Simulation summary

InSSeZr (space group R3m, #160) / PBEsol / bulk modulus B 43 GPa
SnSi3S8 (space group P-4) / PBEsol / bulk modulus B 23 GPa